Q: What does r2SCAN give for a Zn atom (bonded to 4 O; 3.60 Å from the defect) at an O vacancy (charge +2; the missing O was bonded to 3 In and 1 Zn; nearest metals In at 2.2 Å, Zn at 2.4 Å, In at 2.4 Å, In at 2.5 Å and Zn at 2.8 Å) in amorphous InGaZnO_x (In/Ga/Zn molar ratio 2/1/3) (remark: such values missed their lab check; a learned potential made the glass)?
A: The ⁶⁷Zn quadrupolar coupling constant C_Q is -15.9 MHz and the asymmetry parameter η of the electric field gradient tensor is 0.60.

Task: estimate the r²SCAN with semicore states result for a Zn atom (bonded to 4 O at 1.95 to 2.02 Å) in amorphous In-Zn-O with In:Zn = 1:2 (pristine structure from quench run 4) (remark: such values missed their lab check; a learned potential made the glass).
Answer: ⁶⁷Zn quadrupolar coupling constant C_Q -11.2 MHz

Q: What does LAK on r²SCAN geometries give for a Zn atom (bonded to 4 O; 2.65 Å from the defect) at interstitial H (charge +1; as a hydroxyl; nearest metals Zn at 2.3 Å, Zn at 2.4 Å, Zn at 2.5 Å, Zn at 2.6 Å and In at 2.8 Å) in amorphous InGaZnO_x (In/Ga/Zn molar ratio 1/3/6) (remark: such values missed their lab check; a learned potential made the glass; includes a lasting rearrangement of the glass)?
A: The ⁶⁷Zn quadrupolar coupling constant C_Q is 18.8 MHz.

Q: What does LAK on r²SCAN geometries give for a Zn atom (bonded to 6 O; to 5 O without the defect; 3.84 Å from the defect) at an O vacancy (charge +2; the missing O was bonded to 2 Ga and 1 Zn; nearest metals Ga at 1.9 Å, Zn at 2.1 Å, Ga at 2.6 Å, Ga at 3.2 Å and Zn at 3.3 Å) in amorphous InGaZnO_x (In/Ga/Zn molar ratio 1/3/2) (remark: such values missed their lab check; a learned potential made the glass)?
A: The ⁶⁷Zn quadrupolar coupling constant C_Q is 23.4 MHz.

Task: estimate the LAK on r²SCAN geometries result for a Zn atom (bonded to 4 O; 3.41 Å from the defect) at interstitial H (charge +1; as a hydroxyl; nearest metals Zn at 2.5 Å, Ga at 2.5 Å, Zn at 2.5 Å, Zn at 2.6 Å and Zn at 2.7 Å) in amorphous Ga-Zn-O with Ga:Zn = 1:5 (remark: such values missed their lab check; a learned potential made the glass).
Answer: ⁶⁷Zn quadrupolar coupling constant C_Q 50.4 MHz

Q: What does LAK on r²SCAN geometries give for a Zn atom (bonded to 3 O and 1 H; to 5 O without the defect; 1.71 Å from the defect) at an O vacancy holding two H (charge +2; as one H on metal and a hydroxyl; the missing O was bonded to 1 In, 1 Ga and 2 Zn; nearest metals Zn at 1.9 Å, Zn at 2.0 Å, Ga at 2.2 Å, In at 2.4 Å and Ga at 3.5 Å) in amorphous InGaZnO_x (In/Ga/Zn molar ratio 1/4/1) (remark: such values missed their lab check; a learned potential made the glass; the structure isn't a minimum in HSE06)?
A: The ⁶⁷Zn quadrupolar coupling constant C_Q is -24.6 MHz.

Task: estimate the HSE06 on r²SCAN geometries result for a Zn atom (neighbours O at 2.07, 2.10, 2.13 and 2.27 Å; H at 1.67 Å; nearest metal In at 2.80 Å; 1.67 Å from the defect) at an O vacancy with one H 4.2 Å away (charge -1; as H on metal; the missing O was bonded to 1 In and 3 Zn; the metals nearest to the vacant site are Ga at 1.5 Å, In at 1.8 Å, Zn at 2.5 Å, Zn at 2.6 Å and Zn at 3.3 Å) in amorphous InGaZnO_x (In/Ga/Zn molar ratio 1/1/4) (remark: such values missed their lab check; a learned potential made the glass; metals trap two of the electrons, and in HSE06 such forms are almost never as stable as charge +1).
Answer: ⁶⁷Zn quadrupolar coupling constant C_Q -17.7 MHz and asymmetry parameter η of the electric field gradient tensor 0.74

Task: estimate the HSE06 on r²SCAN geometries result for a Zn atom (bonded to 4 O; 3.98 Å from the defect) at an O vacancy (charge +2; the missing O was bonded to 2 In and 1 Ga; nearest metals Ga at 2.2 Å, In at 2.3 Å, In at 2.4 Å, Zn at 3.0 Å and In at 3.0 Å) in amorphous InGaZnO_x (In/Ga/Zn molar ratio 4/1/1) (remark: such values missed their lab check; a learned potential made the glass; includes a lasting rearrangement of the glass).
Answer: ⁶⁷Zn quadrupolar coupling constant C_Q 15.7 MHz

Q: What does r²SCAN with semicore states give for a Zn atom (bonded to 5 O at 1.91 to 2.39 Å) in amorphous Ga-Zn-O with Ga:Zn = 5:1 (pristine structure from quench run 7) (remark: such values missed their lab check; a learned potential made the glass; the sign means little, as η is near 1)?
A: The ⁶⁷Zn quadrupolar coupling constant C_Q is -25.6 MHz.

Task: estimate the HSE06 on r²SCAN geometries result for a Zn atom (bonded to 4 O; 2.16 Å from the defect) at an O vacancy (charge +2; the missing O was bonded to 1 In and 3 Zn; nearest metals Zn at 2.2 Å, In at 2.2 Å, Zn at 2.3 Å, Zn at 2.3 Å and In at 2.8 Å) in amorphous InGaZnO_x (In/Ga/Zn molar ratio 5/1/3) (remark: such values missed their lab check; a learned potential made the glass).
Answer: ⁶⁷Zn quadrupolar coupling constant C_Q 38.5 MHz

Q: What does HSE06 on r²SCAN geometries give for a Zn atom (bonded to 4 O; 3.56 Å from the defect) at interstitial H (charge -1; as H on metal; nearest metals In at 1.9 Å, In at 1.9 Å, In at 2.3 Å, In at 3.0 Å and Zn at 3.6 Å) in amorphous In-Zn-O with In:Zn = 5:1 (remark: such values missed their lab check; a learned potential made the glass; usually not the lowest form at this charge)?
A: The ⁶⁷Zn quadrupolar coupling constant C_Q is 24.4 MHz.

Task: estimate the r2SCAN result for a Zn atom (bonded to 4 O; 3.58 Å from the defect) at an O vacancy (charge +2; the missing O was bonded to 3 Ga; nearest metals Ga at 2.5 Å, Ga at 3.3 Å, Zn at 3.3 Å, Zn at 3.4 Å and Ga at 3.5 Å) in amorphous Ga-Zn oxide (Ga:Zn = 2:1) (remark: such values missed their lab check; a learned potential made the glass; includes a lasting rearrangement of the glass).
Answer: ⁶⁷Zn quadrupolar coupling constant C_Q -21.7 MHz and asymmetry parameter η of the electric field gradient tensor 0.70

Task: estimate the HSE06 on r²SCAN geometries result for a Zn atom (bonded to 3 O; to 4 O without the defect; 1.81 Å from the defect) at an O vacancy (charge 0; the missing O was bonded to 2 Ga and 2 Zn; nearest metals Ga at 1.3 Å, Zn at 1.8 Å, Zn at 2.0 Å, Ga at 2.4 Å and Ga at 3.2 Å) in amorphous InGaZnO_x (In/Ga/Zn molar ratio 1/2/1) (remark: such values missed their lab check; a learned potential made the glass; includes a lasting rearrangement of the glass).
Answer: ⁶⁷Zn quadrupolar coupling constant C_Q 30.0 MHz

Q: What does HSE06 on r²SCAN geometries give for a Zn atom (bonded to 5 O; 3.48 Å from the defect) at interstitial H (charge +1; as a hydroxyl; nearest metals Zn at 2.4 Å, Zn at 2.4 Å, Zn at 2.5 Å, In at 2.7 Å and Zn at 2.7 Å) in amorphous In-Zn-O with In:Zn = 1:5 (remark: such values missed their lab check; a learned potential made the glass)?
A: The ⁶⁷Zn quadrupolar coupling constant C_Q is -17.2 MHz.

Task: estimate the HSE06 on r²SCAN geometries result for a Zn atom (bonded to 4 O; 3.89 Å from the defect) at an O vacancy (charge +2; the missing O was bonded to 1 In, 2 Ga and 1 Zn; nearest metals Ga at 2.1 Å, Ga at 2.3 Å, In at 2.7 Å, Ga at 3.0 Å and Zn at 3.0 Å) in amorphous InGaZnO_x (In/Ga/Zn molar ratio 2/1/1) (remark: such values missed their lab check; a learned potential made the glass; includes a lasting rearrangement of the glass).
Answer: ⁶⁷Zn quadrupolar coupling constant C_Q 21.3 MHz

Task: estimate the LAK on r²SCAN geometries result for a Zn atom (bonded to 4 O at 1.95 to 2.08 Å) in amorphous Ga-Zn-O with Ga:Zn = 1:2 (pristine structure from quench run 7) (remark: such values missed their lab check; a learned potential made the glass; the sign means little, as η is near 1).
Answer: ⁶⁷Zn quadrupolar coupling constant C_Q 14.8 MHz

Q: What does r2SCAN give for a Zn atom (bonded to 4 O; 3.37 Å from the defect) at an O vacancy holding one H (charge -1; as H on metal; the missing O was bonded to 2 In and 2 Zn; nearest metals Zn at 2.1 Å, In at 2.2 Å, In at 2.3 Å, Zn at 2.8 Å and Zn at 3.0 Å) in amorphous In-Zn oxide (In:Zn = 1:3) (remark: such values missed their lab check; a learned potential made the glass; it may ionize in a larger cell; metals trap two of the electrons, and in HSE06 such forms are almost never as stable as charge +1)?
A: The ⁶⁷Zn quadrupolar coupling constant C_Q is 21.7 MHz and the asymmetry parameter η of the electric field gradient tensor is 0.29.

Q: What does HSE06 on r²SCAN geometries give for a Zn atom (bonded to 4 O; 3.43 Å from the defect) at an O vacancy (charge 0; the missing O was bonded to 1 In, 1 Ga and 1 Zn; nearest metals Ga at 1.6 Å, In at 1.6 Å, Zn at 2.0 Å, In at 3.3 Å and Zn at 3.4 Å) in amorphous In-Ga-Zn oxide (In:Ga:Zn = 2:1:2) (remark: such values missed their lab check; a learned potential made the glass; the sign means little, as η is near 1)?
A: The ⁶⁷Zn quadrupolar coupling constant C_Q is -20.0 MHz.

Q: What does LAK on r²SCAN geometries give for a Zn atom (bonded to 4 O; 2.51 Å from the defect) at an O vacancy (charge 0; the missing O was bonded to 2 In and 2 Zn; nearest metals In at 1.6 Å, In at 1.8 Å, Zn at 2.3 Å, Zn at 2.5 Å and Zn at 3.2 Å) in amorphous InGaZnO_x (In/Ga/Zn molar ratio 3/1/1) (remark: such values missed their lab check; a learned potential made the glass; includes a lasting rearrangement of the glass)?
A: The ⁶⁷Zn quadrupolar coupling constant C_Q is 26.7 MHz.

Q: What does r²SCAN with semicore states give for a Zn atom (bonded to 4 O at 1.91 to 1.98 Å) in amorphous Ga-Zn oxide (Ga:Zn = 1:1) (defect-free, quenched sample 8) (remark: such values missed their lab check; a learned potential made the glass)?
A: The ⁶⁷Zn quadrupolar coupling constant C_Q is 13.4 MHz.

Task: estimate the HSE06 on r²SCAN geometries result for a Zn atom (bonded to 4 O; 2.02 Å from the defect) at an O vacancy (charge +2; the missing O was bonded to 1 In and 3 Zn; nearest metals Zn at 1.8 Å, Zn at 2.0 Å, In at 2.7 Å, Zn at 2.7 Å and In at 3.3 Å) in amorphous In-Zn oxide (In:Zn = 2:1) (remark: such values missed their lab check; a learned potential made the glass).
Answer: ⁶⁷Zn quadrupolar coupling constant C_Q 27.1 MHz

Task: estimate the LAK on r²SCAN geometries result for a Zn atom (bonded to 4 O at 1.93 to 1.99 Å) in amorphous InGaZnO_x (In/Ga/Zn molar ratio 2/3/1) (pristine structure from quench run 4) (remark: such values missed their lab check; a learned potential made the glass).
Answer: ⁶⁷Zn quadrupolar coupling constant C_Q -13.8 MHz

Task: estimate the HSE06 on r²SCAN geometries result for a Zn atom (bonded to 4 O; 3.94 Å from the defect) at an O vacancy holding one H (charge -1; as H on metal; the missing O was bonded to 4 In; nearest metals In at 1.5 Å, In at 2.1 Å, In at 2.2 Å, In at 2.5 Å and Zn at 3.7 Å) in amorphous InGaZnO_x (In/Ga/Zn molar ratio 5/1/6) (remark: such values missed their lab check; a learned potential made the glass; it may ionize in a larger cell; metals trap two of the electrons, and in HSE06 such forms are almost never as stable as charge +1).
Answer: ⁶⁷Zn quadrupolar coupling constant C_Q 24.8 MHz

Q: What does LAK on r²SCAN geometries give for a Zn atom (bonded to 6 O; 3.59 Å from the defect) at interstitial H (charge -1; as H on metal; nearest metals In at 1.8 Å, In at 2.2 Å, Zn at 2.8 Å, In at 3.2 Å and Ga at 3.4 Å) in amorphous InGaZnO_x (In/Ga/Zn molar ratio 3/2/1) (remark: such values missed their lab check; a learned potential made the glass; usually not the lowest form at this charge)?
A: The ⁶⁷Zn quadrupolar coupling constant C_Q is 20.9 MHz.